Simulation summary

formula	symmetry	method	result
Rh5IrZn6	Cmmm	r2SCAN	average Rh Bader charge -0.45 e; average Ir Bader charge -0.74 e; average Zn Bader charge 0.49 e
tetragonal Li2SrOs2O7	No. 139	r2SCAN	average Li Bader charge 0.90 e; average Sr Bader charge 1.64 e; average Os Bader charge 2.37 e; average O Bader charge -1.17 e